## gaseous Mo(C2Me2)(CO)5, name: (2-butyne)pentacarbonylmolybdenum
binary-encounter-Bethe (BEB) theory on Hartree-Fock orbitals with an ωB97M-V threshold results
remark: not checked against measurements
Maxwell-averaged electron ionisation rate coefficient ⟨σv⟩ at Te = 2 eV: 1.2e-15 m³/s
Maxwell-averaged electron ionisation rate coefficient ⟨σv⟩ at Te = 3 eV: 6.8e-15 m³/s
Maxwell-averaged electron ionisation rate coefficient ⟨σv⟩ at Te = 5 eV: 3.5e-14 m³/s
Maxwell-averaged electron ionisation rate coefficient ⟨σv⟩ at Te = 10 eV: 1.7e-13 m³/s

## (2×1) Ge(100) with I on every dimer atom, one each, etch step (*Ge)2(*GeI)GeI + H(g) → Ge-H-Ge, with the radical bridging the two atoms whose bond has parted (H• breaking the Ge-Ge dimer bond), 1.28 nm² supercell
RPBE//r2SCAN+rVV10 results
remark: not checked against measurements; other bonds change too; the product isn't quite the equation's
energy change of reaction from isolated reactants to product, best site found: -1.21 eV